MACE-MPA-0 (machine-learned potential) gives C_N in Zr₃N₂ (No. 167) (1/12 substitution) a substitution energy E_sub of 1.80 eV.

MACE-MPA-0 (machine-learned potential) gives Pb₃Sn₂GeP₆ (No. 157) (remark: doubtful: it includes the strain energy of another functional's geometry) an energy of mixing ΔE_mix (reference states: PbSnP₂ and PbGeP₂, both in space group P3m1) of -8.616 meV per atom.

LDA gives In₃GaAl₂N₆ (No. 8) a theoretical maximum gap around the Fermi energy of 1.031 eV and a theoretical energy of the lowest unoccupied state relative to the highest occupied state of 1.031 eV.

r2SCAN gives a sheet of KYF2I2 (R3m) (3 layers) (remark: doubtful) a work function of 6.73 eV.

PBE gives Yb₄SO₃ (No. 221) (remark: doubtful) a G_Hill of 71.83 GPa, a Young's modulus (Voigt–Reuss–Hill average) of 170.9 GPa, an energy of mixing ΔE_mix (reference states: YbO and YbS, both in space group Fm-3m) of 184.8 meV per atom, a Poisson's ratio (Hill) of 0.189, an isotropic aggregate VP of 4.339 km s⁻¹ and a transverse wave speed cT in a polycrystalline solid of 2.686 km s⁻¹.

vdW-DF predicts that a (111)-oriented slab of Co (film thickness ~10 Å) has a density of states at the Fermi energy of 1.392 states/eV per atom, a spin polarisation in the vicinity of the Fermi level of -80.57 % and a largest on-site spin moment of 1.669 μB.

HSE06@PBE gives a neutral O vacancy (site 8 of 8) in Ga2NbSbO8 (Cm) (36-atom cell) a theoretical maximum gap around the Fermi energy of 2.501 eV and a theoretical energy of the lowest unoccupied state relative to the highest occupied state of 1.793 eV.

LDA predicts that a neutral Se vacancy (site 1 of 5) in TeSe5 (P1) (30-atom cell, Se-rich) (remark: doubtful: it includes the strain energy of another functional's geometry) has a defect formation enthalpy ΔHf of 1.10 eV.

PBEsol predicts that the (100) surface of Mg3F2Br4 (I4/mmm) (3.9 Å film) has a surface energy per unit area of 0.30 J/m².

PBEsol gives CoFe (No. 187) a density of electronic states g(E) within roughly 0.2 eV on either side of the Fermi level of 1.741 states/eV per atom, an average Fermi velocity of 2.517 10⁵ m/s and a spin polarisation in the vicinity of the Fermi level of 11.88 %.

MACE-MPA-0 (machine-learned potential) predicts that neutral Ni_Mn in L12 MnNi₃ (No. 221) (Ni-rich environment, 32 atoms per supercell) has a defect formation enthalpy ΔHf of 0.23 eV.

HSEsol gives MgZnO₂ (No. 166) a theoretical maximum gap around the Fermi energy of 4.343 eV and a theoretical energy of the lowest unoccupied state relative to the highest occupied state of 4.343 eV. When Mg0.5Zn0.5O (alloy) is measured, the band gap is 4.5 eV (film, metastable solid solution).

LDA predicts that neutral V_Si (next to 3 Si and 1 Sn) in SnSi₃ (No. 166) (simulation box of 32 atoms) (remark: doubtful: a label or description may not fit the structure that was computed) has a density of electronic states g(E) within roughly 0.4 eV on either side of the Fermi level of 0.166 states/eV per atom.

PBE predicts that B₂NP(11-20) surface (No. 156) (8.7 Å thick film) has a theoretical electronic band gap of 0.84 eV.

PBEsol predicts that Sc₂GeSiO₇ (No. 8) has an E_f of -2.95 eV atom⁻¹.

PBE predicts that Hf_Ir in rutile-type IrO₂ (1/8 substitution) has a density of electronic states g(E) within roughly 0.4 eV on either side of the Fermi level of 0.454 states/eV per atom.